{"formula": "a free-standing (101) film of 8 cation layers cut from polar orthorhombic (Pca21) HfO2", "case": "polar axis c, with 3 × (O added as a peroxide) on each face per 36 Å² cell", "xc": "r2SCAN+rVV10", "remark": "not checked against measurements", "separation of cation layers 1 and 2 (layer 1 at the face with positive polarization charge) [Å]": 1.677, "separation of cation layers 2 and 3 (layer 1 at the face with positive polarization charge) [Å]": 2.049}